We ran PBE on ZrV3N4 (R-3m) (2 GPa) and found that its lattice constant a is 3.010 Å, its lattice constant c is 29.06 Å, its density is 6.556 g/cm³, its mean distance to the nearest neighbour is 2.095 Å and its mean distance from the V site to its 6 nearest neighbours is 2.081 Å. We ran PBE on B2 YZn (Pm-3m) (4 GPa) and found that its lattice constant a is 3.508 Å, its density is 5.933 g/cm³, its mean distance to the nearest neighbour is 3.038 Å, its shortest distance from Zn to its first shell of neighbours is 3.038 Å, its longest distance from Zn to its first shell of neighbours is 3.038 Å and its change in volume is -5.731 %. In the lab, YZn (CsCl type, Pm-3m) at ambient pressure shows a = 3.577 Å (298 K). We ran PBEsol on Ga3PAsSb (Imm2) ((001) in-plane biaxial strain of +1%) and found that its lattice constant a is 4.097 Å, its lattice constant b is 4.098 Å, its lattice constant c is 17.04 Å, its density is 5.070 g/cm³, its mean distance to the nearest neighbour is 2.465 Å and its shortest distance from Ga to its first shell of neighbours is 2.416 Å. When Ga2AlP3 (I-4m2) (8 GPa) is calculated with PBE, the lattice constant a is 3.787 Å, the lattice constant c is 16.04 Å, the density is 3.745 g/cm³, the mean distance to the nearest neighbour is 2.316 Å, the shortest distance from Ga to its first shell of neighbours is 2.317 Å and the longest distance from Ga to its first shell of neighbours is 2.320 Å. When V6GeSi (Pm-3) is calculated with PBEsol, the lattice constant a is 4.690 Å, the density is 6.542 g/cm³ and the mean distance to the nearest neighbour is 2.368 Å. We ran PBEsol on gamma-TiCu and found that its lattice constant a is 3.076 Å, its lattice constant c is 5.843 Å, its density is 6.690 g/cm³ and its mean distance to the nearest neighbour is 2.565 Å. In experiments on TiCu (P4/nmm), a = 3.107, c = 5.919 Å (γ, B11). In experiments on TiCu (amorphous), the density is 6.25 g/cm³. We ran PBE on Mn21B6Sn2 (Fm-3m) and found that its lattice constant a is 10.70 Å. When MoVS4 (P-6m2) (-1% [1-100] uniaxial strain) is calculated with rev-vdW-DF2, the lattice constant a is 3.142 Å, the lattice constant c is 12.09 Å, the density is 4.393 g/cm³, the mean distance to the nearest neighbour is 2.371 Å, the shortest distance from V to its first shell of neighbours is 2.343 Å and the longest distance from V to its first shell of neighbours is 2.351 Å. When KNaZn2F6 (Fm-3m) (6 GPa) is calculated with PBE, the lattice constant a is 7.990 Å, the density is 3.996 g/cm³, the mean distance to the nearest neighbour is 2.163 Å, the shortest distance from K to its first shell of neighbours is 2.825 Å, the longest distance from K to its first shell of neighbours is 2.825 Å and the change in volume is -6.707 %. When stishovite (SiO2) (P42/mnm) is calculated with PBE, the lattice constant a is 4.234 Å, the lattice constant c is 2.693 Å, the density is 4.133 g/cm³ and the mean distance to the nearest neighbour is 1.775 Å. As measured, it has a = 4.178 Å (stishovite, 296 K, X-ray diffraction) and a density of 4.29 g/cm³ (stishovite, from X-ray cell). We ran PBE on GeSi4C5 (Cm) and found that its lattice constant a is 10.38 Å, its lattice constant b is 3.129 Å, its lattice constant c is 7.664 Å, its density is 3.758 g/cm³, its mean distance to the nearest neighbour is 1.901 Å and its β of the conventional cell is 119.5 °. We ran r2SCAN on TiO2 (P3121) (+1% [11-20] uniaxial strain) and found that its lattice constant a is 5.713 Å, its lattice constant c is 6.243 Å, its density is 2.241 g/cm³, its mean distance to the nearest neighbour is 1.809 Å, its shortest distance from Ti to its first shell of neighbours is 1.808 Å and its longest distance from Ti to its first shell of neighbours is 1.811 Å. Experimentally, unstrained TiO2 (phase not stated) has a density of 4.17 g/cm³.